r2SCAN meta-GGA predicts that Li2SiAs2 (Ibam) has a mass density of 3.18 g/cm³, a formation energy with respect to competing phases of 5 meV per atom and a cohesive energy of 3.21 eV/atom.
DFT (PBE) predicts that Nd3Ni2B2N3 (I4/mmm) has a mass density of 7.55 g/cm³, a formation energy with respect to competing phases of -5 meV per atom and a DOS(E_F) of 0.41 per eV per atom.
r2SCAN+D4 predicts that WMo2Se6 (P-62m) has a mass density of 6.91 g/cm³ and a formation energy with respect to competing phases of 23 meV per atom.
r2SCAN meta-GGA gives NdSBr (P21/c) a mass density of 4.96 g/cm³ and a formation energy with respect to competing phases of -16 meV per atom. As measured, NdSBr (P21/c) has a density of 5.1 g/cm³ (monoclinic, X-ray density).
r2SCAN meta-GGA predicts that CoZn6P4 (P-43m) has a mass density of 5.26 g/cm³, a formation energy with respect to competing phases of 223 meV per atom, a cohesive energy of 2.52 eV/atom and a DOS(E_F) of 0.19 per eV per atom.
r2SCAN+rVV10 gives Ni2PdS6 (P21/c) a mass density of 4.39 g/cm³, a formation energy with respect to competing phases of 86 meV per atom and a cohesive energy of 3.97 eV/atom.
r2SCAN meta-GGA gives LaOsTcO6 (P312) a mass density of 7.05 g/cm³ and a cohesive energy of 6.01 eV/atom.
DFT (PBE) predicts that alpha-IrSn4 has a mass density of 9.25 g/cm³, a formation energy with respect to competing phases of -25 meV per atom, a cohesive energy of 4.19 eV/atom and a DOS(E_F) of 0.33 per eV per atom.
r2SCAN meta-GGA predicts that TaZn3 (Pm-3m) has a mass density of 10.67 g/cm³, a formation energy with respect to competing phases of 14 meV per atom, a cohesive energy of 3.20 eV/atom and a DOS(E_F) of 0.29 per eV per atom.
r2SCAN meta-GGA predicts that LiZnBN2 (I-4m2) has a mass density of 3.08 g/cm³, a formation energy with respect to competing phases of 67 meV per atom and a cohesive energy of 4.48 eV/atom.
r2SCAN meta-GGA gives FeF3 (Cmmm) a mass density of 3.04 g/cm³, a formation energy with respect to competing phases of 46 meV per atom and a cohesive energy of 4.40 eV/atom. Measurements on FeF3 (R-3c) find a cohesive energy of 4.25 eV per atom (heats of formation). Measurements on FeF3 (hexagonal) find a density of 3.52 g/cm³.
DFT (PBEsol) gives rhombohedral KNbO3 a mass density of 4.65 g/cm³. When KNbO3 (Amm2) is measured, the density is 4.64 g/cm³ (298 K).
DFT (PBE) gives Mn2Au (I4/mmm) a mass density of 11.23 g/cm³, a formation energy with respect to competing phases of 10 meV per atom, a cohesive energy of 3.66 eV/atom and a DOS(E_F) of 0.37 per eV per atom.
r2SCAN meta-GGA predicts that LiMoF4 (P-1) has a mass density of 4.47 g/cm³, a formation energy with respect to competing phases of -12 meV per atom and a cohesive energy of 4.59 eV/atom.
r2SCAN+D3 predicts that BaZn2BiAs (Pnma) has a mass density of 7.09 g/cm³, a formation energy with respect to competing phases of 11 meV per atom and a DOS(E_F) of 0.01 per eV per atom.
r2SCAN+rVV10 gives BiBO3 (P6322) a mass density of 6.84 g/cm³ and a cohesive energy of 5.44 eV/atom.